DFT results

r2SCAN shifted to the HSE06 gap run on BaUON2 (#123) finished: computed offset of the absorption onset above the band gap = 0.28 eV, photon energy hν at the 10 per micron onset of direct absorption = 1.91 eV, direct absorption coefficient at 589 nm = 16 per μm, limiting efficiency of a 0.5-micrometre-thick solar cell based on the direct absorption spectrum = 23.8 %
r2SCAN meta-GGA run on Zr2ZnSb3 (#115) finished: number of electrons in occupied 4d states per Zr atom = 3.3, band center ε_4d − E_F of occupied Zr states = -1.99 eV, number of electrons in occupied 3d states per Zn atom = 10, band center ε_3d − E_F of occupied Zn states = -7.36 eV, number of electrons in occupied 5s states per Sb atom = 1.6, band center ε_5s − E_F of occupied Sb states = -9.39 eV
r2SCAN+U run on RbScPuBr6 (#163) finished: formation energy per atom = -1.97 eV/atom
r2SCAN meta-GGA run on TiFeRuSn (#216) finished: average volume of titanium atoms by Bader partitioning = 9.6 Å^3, average volume of iron atoms by Bader partitioning = 13.7 Å^3, average volume of ruthenium atoms by Bader partitioning = 18.8 Å^3, average volume of tin atoms by Bader partitioning = 16.4 Å^3